optB88-vdW gives a neutral Rh monovacancy (11-fold site) in CaRh<sub>6</sub>Ge<sub>3</sub>Sb (P-6m2, No. 187) (33-atom cell) a N(E) within ~0.4 eV of E<sub>F</sub> of 0.417 states/eV per atom.
r²SCAN gives strontium ruthenium aluminum oxide (SrRuAlO<sub>6</sub>) (P312, No. 149) a lowest ω<sub>opt</sub>(Γ) (< 0 if imaginary) of 116.0 cm^-1.
HSE predicts that the (11-20) surface of MgCuP (P63mc) (7.9 Å film) has a calculated direct band gap of 1.721 eV.
r²SCAN gives a neutral native Al interstitial in indium gallium aluminum antimonide (InGa<sub>5</sub>AlSb<sub>7</sub>) (Cm, No. 8) (28-atom cell) a calculated width of the largest electronic gap close to E<sub>F</sub> of 0.303 eV and a calculated E<sub>LUMO</sub> − E<sub>HOMO</sub> of 0.000 eV.
HSE gives a neutral Mo monovacancy in zirconium molybdenum oxide (ZrMoO<sub>4</sub>) (Cmmm, No. 65) (24-atom cell, from the pure elements) (remark: doubtful: it includes the strain energy of another functional's geometry) a formation enthalpy of 2.5 eV.
GGA-PBEsol predicts that a neutral Sb-on-In antisite (next to 3 As, 2 In and 1 Sb) in In3AsSb2 (P1) (36-atom cell) has a N(E) within ~0.4 eV of E<sub>F</sub> of 0.416 states/eV per atom.
HSE gives the (010) surface of rubidium lithium vanadium sulfide (Rb<sub>2</sub>LiVS<sub>4</sub>) (Fddd, No. 70) (9.8 Å film) a calculated direct band gap of 1.889 eV.
OFR2 gives V substituting for Ta in TaPdCu4 (F-43m) (1 in 4) (remark: doubtful: the average over energy may be far from the value at the Fermi level itself, and can even change the other way) a N(E) within ~0.4 eV of E<sub>F</sub> of 0.532 states/eV per atom.
HSE predicts that the (11-20) surface of Mn2ZnC (R3m) (5.6 Å film) (remark: doubtful) has an electron work function of 4.0 eV.
mTASK gives Ti replacing Cd in zinc-blende CdS (1 in 16) (remark: doubtful) a total magnetic moment per cell of 2 Bohr magnetons and a maximum local spin moment of 1.682 Bohr magnetons.
HSE gives the (11-20) surface of Pt-Ni-Cu compound PtNi<sub>2</sub>Cu<sub>3</sub> (P3m1, No. 156) (3.9 Å film) a N(E) within ~0.2 eV of E<sub>F</sub> of 0.265 states/eV per atom, a spin polarization near the Fermi level of 7.79 % and a maximum local spin moment of 1.027 Bohr magnetons.
r²SCAN gives the neutral C interstitial in Sc-Hf-Zn compound ScHf<sub>3</sub>Zn<sub>8</sub> (P3m1, No. 156) (36-atom cell) a N(E) within ~0.4 eV of E<sub>F</sub> of 0.682 states/eV per atom.
r²SCAN predicts that the ZnAg<sub>2</sub>GeS<sub>4</sub> (110) surface (Pmn2<sub>1</sub>) (d<sub>slab</sub> = 10.2 Å) has a calculated direct band gap of 1.863 eV. In the lab, bulk ZnAg2GeS4 (tetragonal, I-42m) shows a band gap of 2.5 eV.
HSE gives Mn<sub>4</sub>AlFeCo<sub>2</sub>C<sub>8</sub> (C2, No. 5) a net magnetization of 0.7 μB/atom.
GW (G0W0 from r2SCAN) gives Ag replacing Mo in ε-MoO<sub>3</sub> (1 in 8) a calculated width of the largest electronic gap close to E<sub>F</sub> of 1.598 eV and a calculated E<sub>LUMO</sub> − E<sub>HOMO</sub> of 1.598 eV. In experiments on undoped MoO3 (Pnma), the optical gap is 3.05 eV (direct edge, optical spectra).
SevenNet-l3i5 (machine-learned potential) gives the (001) surface of lutetium bismuth oxide (LuBiO<sub>4</sub>) (P2/c, No. 13) (8.1 Å film) (remark: doubtful) a surface energy per unit area of 0.9 J/m2.